{"compound": "c-indium oxide", "system": "molybdenum dopant on an indium site (Mo_In), charge +2, spin 1/2, on the In site with 6 O at a mean 2.19 Å, about C2 symmetry, nucleus: In with 6 O at 2.10 to 2.30 Å, 3.87 Å from the atom with the most spin, mean of 2 alike", "method": "HSE06", "NQCC of ¹¹⁵In [MHz]": -163, "η": 0.63, "net unpaired spin inside the atomic Voronoi polyhedron [electrons]": 0.001, "N_s↑ − N_s↓ in the atom's PAW sphere [electrons]": 0.001, "integrated p spin density inside the atomic PAW sphere [electrons]": 0.001}